Computed values

the second transition state in the aqueous cleavage of the B-O bond of B(OH)2-OPO(OH)2 (a cluster model of borophosphosilicate glass) by OH⁻ (3 further explicit waters, etchant at 1 mol/L, associative path; at this point: H transfer) was studied in B3LYP-D4/C-PCM, where its r(B–O_leaving) equals 1.518 Å and its imaginary frequency magnitude equals 856 cm⁻¹. Within rev-vdW-DF2, HfCp(NMe2)3 adsorbed on W(110), with half a layer of O in threefold hollows (2×1) (coverage 0.88 per nm², intact) (remark: at best metastable, as a reacted form is lower in r2SCAN+rVV10) is found to have a shortest adsorbate–surface Hf–O distance of 2.21 Å. Within PBEsol, monoclinic P21/c HfO2 doped with 6.25% Ti on the cation sites (in-plane cell vectors of the polar phase's (111) plane scaled by +3% biaxial strain, own orientation of lowest energy, one special quasi-random Hf30Ti2O64 cell) (remark: not checked against measurements) is found to have a calculated bandgap (counting any defect levels) of 3.14 eV. Within scalar-relativistic r2SCAN, an isolated pair of neutral Ar and Xe atoms (lowest electronic state found, spin-unrestricted) is found to have a Nα − Nβ at R = 2.2 Å of 0.00, a Nα − Nβ at R = 2.4 Å of 0.00, a Nα − Nβ at R = 2.6 Å of 0.00, a Nα − Nβ at R = 2.8 Å of 0.00, a Nα − Nβ at R = 3 Å of 0.00 and a Nα − Nβ at R = 3.25 Å of 0.00. The mean line of the regular O atoms 3 to 5.5 Å from the metal in the amorphous HfO2 in a stack of non-crystalline HfO2 confined between the (001) faces of two Ti3AlC electrodes was studied in LAK ΔSCF on r2SCAN geometries (remark: one small model of the interface; the oxide's binding energies are probably too high), where its O 1s core-level binding energy referenced to EF and calibrated against one experimental peak equals 531.39 eV. Within ωB97M-V//ωB97X-D3(BJ), the vapor-phase oxidative addition (OA) step IrCl(CO)2 + SiH4 → IrH(SiH3)Cl(CO)2 (remark: this method missed its lab check on transition metals' reaction enthalpies) is found to have an enthalpy change from reactants to products at 298 K of -122.3 kJ/mol, a Gibbs free energy of reaction at 100 °C and 1 bar of -67.3 kJ/mol, a Gibbs free energy of reaction at 200 °C and 1 bar of -52.2 kJ/mol, a Gibbs free energy of reaction at 300 °C and 1 bar of -37.2 kJ/mol and a Gibbs free energy of reaction at 400 °C and 1 bar of -22.3 kJ/mol. a substitutional nitrogen impurity (N_O) in an amorphous oxide of Ga and Zn in the atomic ratio 1:5 (site: O, original bonds: O–Ga 1.80 Å, O–Ga 1.82 Å, O–Zn 1.96 Å) was studied in DD-PBE0 (remark: a learned potential made the glass; not checked against measurements, and a related check on crystals missed; one site in one model; includes a lasting rearrangement of the glass), where its (+/-) CTL below the CBM equals 1.65 eV and its (+/-) CTL above the VBM equals 2.00 eV. A C atom (in C10H10Co2O4; bonded to O and Co, and to Rh of the surface) of reacted dicobalt hexacarbonyl tert-butylacetylene (split into C10H10Co2O4 (on Rh) and 2 × CO (on Rh)) on uncovered (111) face of rhodium (coverage = 1.01/nm2) was studied in r2SCAN ΔSCF on r2SCAN+rVV10 geometries (remark: not checked against measurements; other products may be lower), where its core-level C 1s binding-energy shift (relative to C bonded to O and Co in gaseous CCTBA, after adding the adsorbate-free surface's work function) equals -2.81 eV, its initial-state part of the C 1s shift (relative to C bonded to O and Co in gaseous CCTBA, after adding the adsorbate-free surface's work function) equals -0.20 eV and its final-state (screening) part of the C 1s shift (relative to C bonded to O and Co in gaseous CCTBA, after adding the adsorbate-free surface's work function) equals -2.61 eV.